Computed values

- trigonal SrPaMoO6 (space group P-31c, No. 163): r²SCAN mean Mo spin moment together with the spin it induces in its surroundings 1 Bohr magnetons